DFT results

According to vdW-DF2, a (001) film of TiC (about 11 Å thick, with Zr for the outermost Ti) has a DOS within ~0.2 eV of EF of 0.223 states/eV per atom.
According to r2SCAN+SOC, a neutral vacant Ge site (VGe) in orthorhombic MoW₂Ge₂Si₄ [Fmm2, No. 42] (simulation box of 27 atoms) has a DOS within ~0.4 eV of EF of 0.354 states/eV per atom.
According to PBE, a (100)-oriented surface of monoclinic Cd₂Pb₃Te₅ [C2/m, No. 12] (film thickness 6.4 Å) (remark: doubtful: the gap is so narrow that the bands may be crossed or inverted) has a calculated band gap of 0.12 eV.
At the LDA level, a (100)-oriented surface of tetragonal Ga₃Co [P4₂/mnm, No. 136] (film thickness 12.5 Å) shows a work function of 4.66 eV.